Simulation summary

## Ti2RhGa3 (space group #194), Si_Ga defect (11-fold site), on 1 of 18 sublattice sites
r²SCAN+SOC results
density of states within about 0.4 eV of the Fermi level: 0.519 states/eV per atom